Calculated properties

PBEsol on HSE06 geometries predicts that the complex formed by a substitutional Zr impurity at the Al site and a N self-interstitial in wurtzite aluminium nitride (charge -1, spin 1/2, about C1 symmetry, nucleus: Al with 4 N at 1.76 to 1.91 Å, 3.36 Å from the atom with the most spin) (remark: this charge is never the stable one) has a quadrupole coupling constant C_Q(²⁷Al) of -8.22 MHz and a spin-up minus spin-down electron count in the atom's Voronoi cell of 0.002 electrons.

HSE06//r2SCAN+rVV10 gives β-Si3N4(10-10) terminated by 4.5 NH2 and 4.5 NH per nm², after substitution of 3.0 NH2 per nm² by Cl (periodic surface cell, 1.32 nm² in area) a valence band maximum of the slab's upper half relative to vacuum of -6.33 eV and a lowest unoccupied state in the upper half of the slab, referenced to the vacuum level of -1.09 eV.

rev-vdW-DF2 gives the band of the Si-O stretch of OH bonded to Si (2 modes per cell) at the reacting site before the step O-H* + (O)2Hf(NEtMe)2* → (O)3Hf(NEtMe)* + HNEtMe (earlier: Hf(NEtMe)4 binds at O-H and loses NEtMe as HNEtMe, then the grafted group loses NEtMe as HNEtMe to another O-H) on amorphous SiO2 with 4.1 OH per nm² (1.5 nm² cell) (remark: one small patch, and a learned potential made the glass) an average length of the stretching bonds of 1.611 Å.

ωB97X-D3(BJ) gives the reactant complex of the gas-phase reaction MoH2Cp2 + HOSiH2OSiH2OH → MoH(OSiH2OSiH2OH)Cp2 + H2 (singlet; path: direct proton transfer from the second OH; second reactant: a molecular model of a pair of neighbouring silanols; surface modeled: silica) an entropy relative to the separated reactants at 298 K and 1 bar of -185.4 J/(mol K) and an overall charge on the first reactant's atoms by Hirshfeld (stockholder) partitioning of 0.20 e.

RPBE-D3//r2SCAN+rVV10 predicts that MoO2Cl2 on the bare (11-20) face of 4H-SiC (undissociated, 0.93 molecules/nm²) (remark: the same calculation in r2SCAN+rVV10 missed its lab check; partly dissociated, with a bond stretched by over 18%) has an adsorption energy, defined as E(adsorbate/surface) − E(surface) − E(free adsorbate) of -4.16 eV.

RPBE predicts that a single Au adatom on bare W-terminated WC(0001) (remark: the same calculation in r2SCAN+rVV10 missed its lab check on metal adatoms) has an E_ad, free-atom reference (negative for exothermic adsorption) of -3.031 eV.

r²SCAN gives Mo diffusion along the Σ13 (31-40)[0001] symmetric tilt grain boundary in hcp Ru (remark: this method missed its lab check) a relative stability of substitutional Mo (energy above the lowest-energy Mo state there) of 0.00 eV, an energy of the Mo–vacancy pair on the Ru lattice sites above the Mo ground-state configuration there of 1.43 eV and a ΔE_int for Mo (interstitial or interstitialcy, relative to the most stable Mo state there) of 1.97 eV.

HSE predicts that a substitutional Be impurity at the Ga site in beta-gallium sesquioxide (charge 0, spin 1/2, on the Ga site with 4 O at a mean 1.84 Å, about Cs symmetry, nucleus: Ga with 4 O at 1.83 to 1.88 Å, 4.38 Å from the atom with the most spin) (remark: the isotropic part lacks core polarization) has an isotropic hyperfine parameter a(⁶⁹Ga) of -2.56 MHz and a dipolar hyperfine coupling T(⁶⁹Ga) (A∥ = A_iso + 2T) of 0.20 MHz.

harmonic transition-state theory on optB88-vdW//rev-vdW-DF2 predicts that the reaction Mo((CH3)3CN)2(N(CH3)2)2* → Mo((CH3)3CN)2(CH3NCH2)(N(CH3)2)* + H* on Si-terminated Mo5Si3(110) (remark: the same calculation in rev-vdW-DF2 missed its lab check on barriers) has a log10 of the forward rate constant in s⁻¹ at 200 °C of -0.2, a log10 of the forward rate constant in s⁻¹ at 300 °C of 1.7, a log10 of the forward rate constant in s⁻¹ at 400 °C of 3.0, a lg(k_rev/s⁻¹) at 300 °C, site-normalised, unit coverages of 2.9 and a log10 of the reaction probability per gas-surface collision at 300 °C of -0.7.

LAK on r2SCAN geometries predicts that a Zn atom (bonded to 4 O; 3.65 Å from the defect) (the higher in coupling of 2 such) at an O vacancy (charge 0; the missing O was bonded to 1 In and 2 Zn; nearest metals Zn at 1.4 Å, Zn at 1.7 Å, In at 1.9 Å, Zn at 3.4 Å and Zn at 3.5 Å) in a-InZnO (In:Zn = 1:1) (remark: such values missed their lab check; a learned potential made the glass) has a ⁶⁷Zn quadrupole coupling constant (C_Q) of 25.7 MHz.

r2SCAN molecular dynamics gives the recoil ejection of H from the surface of H-terminated Si(100)-(2×1) (one H per dimer atom) after addition of 2.5 HF per nm² (T = 0 K, cell area A = 1.18 nm², outward recoil ⊥ surface, H bound to 1 surface Si, height −0.31 Å relative to the topmost atom) (remark: not checked against measurements) an estimated outward kinetic energy E_k retained by the hydrogen atom after ejection by a recoil of 3.707 eV of 0.09 eV and an estimated outward kinetic energy E_k retained by the hydrogen atom after ejection by a recoil of 5.215 eV of 1.65 eV.

rev-vdW-DF2 gives the reaction Cu(hfac)(cod)(g) + 2 Al(CH3CH(CH2)CH3)3(g) → CuAl2(s) + cod(g) + 3/5 CF2CCHCCF(g) + 11/10 CH3CH(CH3)CH3(g) + 49/10 CH3C(CH2)CH3(g) + 2 CO(g) + 21/5 HF(g) (cod: 1,5-cyclooctadiene, hfac: hexafluoroacetylacetonate) (remark: this method missed its lab check, putting depositions too far uphill) a ZPE-uncorrected reaction energy (electronic energies only) of 5.45 eV, a ΔG at 200 °C with each gas at 1 bar of -3.45 eV, a ΔG at 300 °C with each gas at 1 bar of -5.16 eV and a ΔG at 400 °C with each gas at 1 bar of -6.86 eV.

rev-vdW-DF2 predicts that an ordered monolayer of the alcohol C12H26O (R-OH → RO* + ½ H2, R = dodecyl) on unmodified rhodium (111) (grafting density 4.6 molecules/nm², 2 per simulation cell) (remark: this kind of calculation missed its lab check; such tilts were far too large) has an average angle between the molecular tails and the surface normal of 38.5 °.

G0W0@ωB97X-D3(BJ)//ωB97X-D3(BJ) predicts that gaseous Au(C2H4) (name: (ethylene)gold) (remark: not checked against measurements) has a binding energy of occupied level 7, counted from the highest, with levels of like energy grouped of 12.3 eV, a binding energy of occupied level 8, counted from the highest, with levels of like energy grouped of 12.8 eV, a binding energy of occupied level 9, counted from the highest, with levels of like energy grouped of 14.0 eV, a binding energy of occupied level 10, counted from the highest, with levels of like energy grouped of 15.7 eV, a binding energy of occupied level 11, counted from the highest, with levels of like energy grouped of 17.2 eV and a binding energy of occupied level 12, counted from the highest, with levels of like energy grouped of 20.4 eV.

PBEsol on r2SCAN geometries gives Sb at an interstitial site in hexagonal Ti3SiC2 (titanium carbosilicide) (space group P63/mmc, No. 194) (remark: not checked against measurements; it pushes an atom of Si off its site) a dissolution energy of Sb, referenced to bulk Sb of 1.32 eV.

r2SCAN on r2SCAN+rVV10 geometries predicts that a surface Ti atom (bonded to H and 9 Ti, and to N, C and Si of the adsorbate; 0.3 Å above the adsorbate-free surface's top heavy atom) beside reacted SiMe2(NMe2)2 (split into C4H10NSi (on Ti), 2 × H (on Ti) and C2H6N (on Ti)) on Ti(0001) (clean surface) (adsorbed at a surface density of 0.84 × 10¹⁴ per cm²) (remark: other products may be lower) has a Bader atomic charge q(Ti) in the electronic ground state of 1.00 e and a Bader charge on Ti in the core-hole state, including the charge of the hole of 0.40 e.